{"compound": "gas-phase reaction NiI → Ni + I", "method": "PBE0-D3(BJ)", "remark": "spin-orbit coupling is treated only roughly", "Ni-I internuclear distance to the outgoing ligand in the undissociated reactant [Å]": 2.349, "Σ(Wiberg-Mayer bond orders) to the leaving ligand": 0.84, "inverse compliance constant of the breaking bond [N/m]": 177, "Bader charge of the leaving ligand in the reactant [e]": -0.39, "electronic dissociation energy to unrelaxed fragments [kJ mol⁻¹]": 301}